DFT results

compound & space group & measured & method & remark & energy of formation [eV per atom] \\
\hline
TaCo₂Si₂ & I4/mmm & - & HSE06 hybrid DFT & doubtful: it includes the strain energy of another functional's geometry & -0.36 \\
Rh4CoSi2 & R-3m & - & r2SCAN meta-GGA & - & -0.59 \\
PdCo₇ & P6̄m2 & - & r2SCAN meta-GGA & - & 0.03 \\
CeCs₂Cl₆ & Fm3̄m & CeCs2Cl6 (phase not stated): formation enthalpy -1974.1 kJ/mol (298 K) & HSE06 hybrid DFT & - & -2.22 \\
AgPd₅Se & P4/mmm & - & HSE06 hybrid DFT & - & -0.26 \\
In₃Cu₄Pd & P3m1 & - & DFT (PBEsol) & - & 0.17 \\
FeCr & Pmma & - & PET-OMat-S (machine-learned potential) & - & 0.14 \\
Co3NiCu2 & Amm2 & - & DFT (PBEsol) & - & 0.12 \\
AuCoRu₆ & Pm3̄ & - & r2SCAN-L & doubtful: it includes the strain energy of another functional's geometry & 0.52 \\
SrGeP2O8 & C2/m & - & SOGGA11 & - & -2.12 \\
CuNa₂SbS₄ & Amm2 & - & DFT (PBEsol) & - & -0.42 \\
Pd₄TiSc₃ & I4/mmm & - & rMS-RPBEl & doubtful: it includes the strain energy of another functional's geometry & -0.81 \\